Simulation summary

With r2SCAN, we obtain for zinc-doped BAs (F-43m) with a dopant concentration of 5.7×10²⁰ atoms/cm³ (1.56% of the boron replaced) (neutral dopant in a -43m configuration, repeated periodically, cell clamped at the dopant-free r2SCAN lattice) (remark: not checked against measurements) a mean nearest-neighbor distance of Zn of 2.262 Å, a displacement of Zn from the lattice site of 0.00 Å and a mean nearest-neighbor distance of the replaced atom in the undoped host of 2.072 Å.